Calculated properties

At the DFT (PBEsol) level, Sn3GeSe4 (P4/mmm) shows a formation energy of -0.38 eV/atom. According to DFT (PBE), PdP2 (C2/c) has a formation energy of -0.46 eV/atom. According to PET-MAD-S 1.6 (machine-learned potential), AuBe (P2_13) has a formation energy of -0.13 eV/atom. According to PET-OMat-S (machine-learned potential), PbMgSSe (P3m1) has a formation energy of -0.81 eV/atom. According to r²SCAN+rVV10, LaZn3C2 (P6/mmm) has a formation energy of 0.58 eV/atom. According to DFT (PBE), YGaO3 (R32) has a formation energy of -2.55 eV/atom. According to DFT (PBEsol), Ga2NP (Cm) has a formation energy of -0.28 eV/atom. According to DFT (PBEsol), SnTiMoSe6 (Cm) (remark: doubtful: it includes the strain energy of another functional's geometry) has a formation energy of -0.61 eV/atom. According to optB86b-vdW, ReRu (P3m1) (remark: doubtful: it includes the strain energy of another functional's geometry) has a formation energy of -0.05 eV/atom. At the r2SCAN meta-GGA level, In2GeSiO7 (C2/m) (C2/m ordering, 0% unlike pairs) shows a formation energy of -2.20 eV/atom. According to PET-MAD-S 1.6 (machine-learned potential), niobium(IV) carbide (P6_3/mmc) has a formation energy of -0.62 eV/atom. When NbC (Fm-3m) is measured, the formation enthalpy is -138.9 kJ/mol (298 K). According to r2SCAN meta-GGA, TiMoN2 (P-3m1) (remark: doubtful: it includes the strain energy of another functional's geometry) has a formation energy of -1.14 eV/atom. At the DFT-LDA level, HfNb3N4 (Imm2) (remark: doubtful: it includes the strain energy of another functional's geometry) shows a formation energy of -1.68 eV/atom. At the MACE-MPA-0+D3(BJ) (machine-learned potential) level, CuPO2H2 (C2/m) shows a formation energy of -0.84 eV/atom. At the DFT (PBE) level, Co4Cd8C (Fd-3m) shows a formation energy of 0.19 eV/atom. At the DFT (PBEsol) level, Sc2GeSiO7 (Cm) shows a formation energy of -2.94 eV/atom. According to PET-OMat-S (machine-learned potential), Mo3Ni (Pm-3m) has a formation energy of 0.11 eV/atom. At the r2SCAN meta-GGA level, Pb3SnTi2O9 (Pm) (remark: doubtful: it includes the strain energy of another functional's geometry) shows a formation energy of -2.25 eV/atom. According to DFT (PBE), Hf4Ta3 (Imm2) has a formation energy of 0.19 eV/atom. According to DFT (PBE), Tm9Mn4C (Cmcm) has a formation energy of 0.05 eV/atom. According to DFT-LDA, WVS2Te2 (P-6m2) (remark: doubtful: it includes the strain energy of another functional's geometry) has a formation energy of -0.64 eV/atom. At the DFT (PBEsol) level, ThFe4Al8 (I4/mmm) shows a formation energy of -0.41 eV/atom. At the DFT (PBEsol) level, hafnium monosilicide (Fm-3m) shows a formation energy of -0.60 eV/atom. Experimentally, HfSi (Pnma) has a formation enthalpy of -34 kcal/mol, or -0.737 eV/atom (298 K, listed as formation energy). According to MACE-MPA-0 (machine-learned potential), TaWTe4 (P-6m2) (remark: doubtful: it includes the strain energy of another functional's geometry) has a formation energy of -0.23 eV/atom. According to DFT (PBE), Ba2PbSnO6 (P4/mmm) has a formation energy of -1.84 eV/atom. According to SevenNet-l3i5+D3(BJ) (machine-learned potential), BiSbSe3 (R3m) has a formation energy of -0.34 eV/atom. According to PBE+D3(BJ), GaAl2P3 (Cm) (remark: doubtful: it includes the strain energy of another functional's geometry) has a formation energy of -0.51 eV/atom. At the PBE+U level, Li3AgMn2O6 (C2/m) shows a formation energy of -1.85 eV/atom. At the DFT (PBEsol) level, TiZrCN (R3m) shows a formation energy of -1.43 eV/atom. At the PBE+U level, RbScCoF6 (Imma) shows a formation energy of -3.39 eV/atom. According to MACE-MPA-0 (machine-learned potential), Mg2PBr (R-3m) has a formation energy of -0.97 eV/atom. According to MACE-MPA-0 (machine-learned potential), LaGa5Al2O12 (R3) has a formation energy of -2.41 eV/atom.